DFT results

Compound	Symmetry	System	Theory	Remark	Result
magnesium monoxide (MgO)	#225	primary knock-on oxygen atom, single 35.7 eV recoil along [-0.38 0.53 1] in a 184-atom cell at 0 K, 6-fold Mg coordination, launched 33° from the vector to a bonded neighbour, initial line of flight passing 1.1 Å from the Mg atom 1.8 Å ahead	HSE06 on r2SCAN geometries	not checked against measurements	highest potential energy of any trajectory frame, referenced to the ideal crystal 26.84 eV
Si3N4	-	recoiling N atom, β-Si3N4 structure, off the threefold axes, bonded to 3 Si, 182-atom cell at 0 K, kicked about 3° off the line of one of its bonds, away from that neighbour, 54° from pointing at a bonded neighbour, 93° from the c axis, on a line that passes 0.2 Å from the N atom 4.2 Å ahead, one trajectory after a recoil of 20.6 eV	RPBE on r2SCAN geometries	not checked against measurements	highest potential energy of any trajectory frame, referenced to the ideal crystal 15.61 eV
aluminium nitride (AlN)	#186	primary knock-on aluminum atom, hexagonal wurtzite lattice, struck atom bound to 4 nitrogen atoms, cell of 192 atoms at 0 K, a single 42.8 eV recoil in the [0.91 -0.22 -0.69 -1] direction, 48° from heading straight for a bonded atom, initial line of flight missing the nitrogen atom 4.3 Å ahead by 0.9 Å	RPBE on r2SCAN geometries	not checked against measurements	highest potential energy of any trajectory frame, referenced to the ideal crystal 30.93 eV
carborundum (SiC)	#216	primary knock-on carbon atom, 22.6 eV transferred to an atom coordinated to 4 Si, single event, 184 atoms per cell, 0 K, initial momentum along [1 0.08 0.09], 55° off the direction to a bonded atom, C lying 4.3 Å downrange at a lateral offset of 0.5 Å	PBEsol on r2SCAN geometries	not checked against measurements	highest potential energy of any trajectory frame, referenced to the ideal crystal 17.27 eV
elemental silicon (Si)	#227	primary knock-on silicon atom, single 20.6 eV recoil along [1 0.28 0.54] in a 144-atom cell at 0 K, 4-fold Si coordination, launched 26° from the vector to a bonded neighbour, initial line of flight passing 1.0 Å from the Si atom 2.1 Å ahead	r2SCAN molecular dynamics	-	potential energy relative to the perfect crystal at 3.82 fs 1.72 eV; potential energy relative to the perfect crystal at 4.8 fs 2.80 eV; potential energy relative to the perfect crystal at 8.02 fs 7.25 eV; potential energy relative to the perfect crystal at 12.01 fs 8.09 eV; potential energy relative to the perfect crystal at 16.74 fs 5.67 eV; potential energy relative to the perfect crystal at 24.54 fs 7.33 eV
Al2O3	-	recoiling O atom, corundum structure, bonded to 4 Al, 190-atom cell at 0 K, kicked about 3° off [0001], 49° from pointing at a bonded neighbour, on a line that passes 0.3 Å from the O atom 4.3 Å ahead, one trajectory after a recoil of 35.7 eV	RPBE on r2SCAN geometries	not checked against measurements	highest potential energy of any trajectory frame, referenced to the ideal crystal 25.25 eV